Calculations on AlMe2Cl on the clean (10-10) surface of ruthenium (coverage 1.09 per nm², intact) with r2SCAN+rVV10 (remark: at best metastable, as a reacted form is lower in r2SCAN+rVV10) yield a shortest bond from adsorbate Al to surface Ru of 2.48 Å, a shortest bond from adsorbate Cl to surface Ru of 2.55 Å, a shortest bond from adsorbate C to surface Ru of 2.22 Å, a largest change in Al-C bond length on adsorption of 0.298 Å, a largest change in Al-Cl bond length on adsorption of 0.150 Å and a largest change in C-H bond length on adsorption of 0.032 Å.